Simulation summary

compound & symmetry & measured & theory & result \\
\hline
cadmium thorium nitride (CdTh$_{2}$N$_{2}$) & I4/mmm & - & DFT-r2SCAN & mass density 9.09 g/cm^3; energy relative to competing phases -7 meV atom⁻¹; cohesive energy of the solid 5.92 eV atom⁻¹; Fermi-level density of states 0.32 per eV per atom \\
Si$_{6}$IBr$_{2}$ & C2/m & - & r2SCAN+D4 & mass density 3.29 g/cm^3; energy relative to competing phases 55 meV atom⁻¹ \\
Al$_{3}$Tl$_{4}$Ge$_{3}$O$_{12}$Br & P-43n & - & DFT-r2SCAN & mass density 5.16 g/cm^3; energy relative to competing phases 26 meV atom⁻¹; cohesive energy of the solid 4.90 eV atom⁻¹ \\
Sr2Hg2Te & R-3m & - & r2SCAN+rVV10 & mass density 7.30 g/cm^3; energy relative to competing phases 94 meV atom⁻¹; cohesive energy of the solid 2.64 eV atom⁻¹; Fermi-level density of states 0.38 per eV per atom \\
HgIn$_{2}$Sn$_{2}$ intermetallic & P2$_{1}$/m & - & r2SCAN+rVV10 & mass density 8.43 g/cm^3; energy relative to competing phases 62 meV atom⁻¹; cohesive energy of the solid 2.54 eV atom⁻¹; Fermi-level density of states 0.44 per eV per atom \\
Na$_{2}$TeO$_{4}$ & Pbam & Na2TeO4 (orthorhombic, Pbcn): density 4.28 g/cm³ (measured density) & DFT-r2SCAN & mass density 4.53 g/cm^3; energy relative to competing phases 11 meV atom⁻¹; cohesive energy of the solid 3.80 eV atom⁻¹ \\
TlBrF4 & P21/c & - & r2SCAN+rVV10 & mass density 5.76 g/cm^3; energy relative to competing phases 119 meV atom⁻¹; cohesive energy of the solid 2.70 eV atom⁻¹ \\
Na2Sr2Tl & I4/mmm & - & DFT-PBEsol & mass density 3.76 g/cm^3; Fermi-level density of states 0.64 per eV per atom \\
K3PdAs & Cmcm & - & r2SCAN+rVV10 & mass density 2.99 g/cm^3; energy relative to competing phases 63 meV atom⁻¹; cohesive energy of the solid 2.38 eV atom⁻¹; Fermi-level density of states 0.26 per eV per atom \\
SrCd5Zn2 & Immm & - & DFT-r2SCAN & mass density 7.15 g/cm^3; energy relative to competing phases 37 meV atom⁻¹; cohesive energy of the solid 1.45 eV atom⁻¹; Fermi-level density of states 0.40 per eV per atom \\
calcium lead tin selenide (Ca$_{2}$PbSnSe$_{4}$) & Cmmm & - & r2SCAN+rVV10 & mass density 5.55 g/cm^3; energy relative to competing phases 21 meV atom⁻¹; cohesive energy of the solid 4.16 eV atom⁻¹ \\
MgIr$_{2}$Sn intermetallic & Fm-3m & - & DFT-r2SCAN & mass density 13.94 g/cm^3; energy relative to competing phases 18 meV atom⁻¹; Fermi-level density of states 0.43 per eV per atom \\
KSnN & P63mc & - & r2SCAN+rVV10 & mass density 4.72 g/cm^3; energy relative to competing phases 98 meV atom⁻¹; cohesive energy of the solid 3.24 eV atom⁻¹ \\
LiNbO3-type TiZnO$_{3}$ & - & TiZnO3 (R-3): density 5.12 g/cm³ (298 K) & r2SCAN+rVV10 & mass density 5.27 g/cm^3; energy relative to competing phases 25 meV atom⁻¹; cohesive energy of the solid 5.71 eV atom⁻¹ \\
thallium tin oxide (Tl$_{2}$SnO$_{2}$) & R-3m & - & rev-vdW-DF2 & mass density 8.99 g/cm^3; Fermi-level density of states 0.13 per eV per atom \\
HoPrO$_{2}$Te & I4mm & - & DFT-r2SCAN & mass density 7.61 g/cm^3; energy relative to competing phases 16 meV atom⁻¹ \\
NaBaH3 & R-3c & - & DFT-r2SCAN & mass density 3.43 g/cm^3; energy relative to competing phases 24 meV atom⁻¹; cohesive energy of the solid 2.50 eV atom⁻¹ \\
KPtSi & Pnma & - & r2SCAN+rVV10 & mass density 5.25 g/cm^3; energy relative to competing phases 119 meV atom⁻¹; cohesive energy of the solid 4.38 eV atom⁻¹; Fermi-level density of states 0.27 per eV per atom \\
TiCsOF$_{3}$ & P-62m & - & r2SCAN+rVV10 & mass density 4.25 g/cm^3; energy relative to competing phases 76 meV atom⁻¹; cohesive energy of the solid 5.34 eV atom⁻¹ \\
Ge2TeSe & Cm & - & DFT-r2SCAN & mass density 5.64 g/cm^3; cohesive energy of the solid 3.23 eV atom⁻¹ \\
CaRhAlSi2 & P4/nmm & - & DFT-r2SCAN & mass density 4.27 g/cm^3; energy relative to competing phases 64 meV atom⁻¹; cohesive energy of the solid 4.75 eV atom⁻¹; Fermi-level density of states 0.28 per eV per atom \\
ordered Rb$_{0.75}$Na$_{1.25}$TiO$_{3}$ & Cm & - & r2SCAN+rVV10 & mass density 3.65 g/cm^3; energy relative to competing phases 20 meV atom⁻¹; cohesive energy of the solid 5.27 eV atom⁻¹ \\
beta-HgS & - & density 7.7 g/cm³ (zincblende, 300 K), cohesive energy 95 kcal/mol (four-coordinate structure) & r2SCAN+rVV10 & mass density 7.54 g/cm^3; energy relative to competing phases 42 meV atom⁻¹; cohesive energy of the solid 2.11 eV atom⁻¹ \\
cesium rubidium cobalt hydride (CsRbCoH$_{5}$) & Amm2 & - & DFT-r2SCAN & mass density 3.37 g/cm^3; cohesive energy of the solid 2.42 eV atom⁻¹ \\